Within WC, IrSi2 [Fm-3m] (+1.2% uniaxial strain along [001]) is found to have a DOS near E_F (about ±0.2 eV) of 0.344 states/eV per atom and an average v_F of 8.085 10⁵ m/s.

rock-salt zirconium monophosphide (5 GPa) was studied in DFT-r2SCAN, where its DOS near E_F (about ±0.2 eV) equals 0.432 states/eV per atom and its average v_F equals 8.383 10⁵ m/s.

Within DFT-PBEsol, In2ScAlO6 [P4/mmm] (at 10 GPa) is found to have a DOS near E_F (about ±0.2 eV) of 0.304 states/eV per atom.

Within DFT-PBE, TmN [Fm-3m] (+1.2% shear strain between [001] and [110]) is found to have a DOS near E_F (about ±0.2 eV) of 3.506 states/eV per atom, an average v_F of 0.724 10⁵ m/s, a spin polarization near E_F of -92.94 %, a maximum site-projected spin moment of 1.715 Bohr magnetons, a strain energy of 0.744 meV per atom and a stress in shear of 1.341 GPa.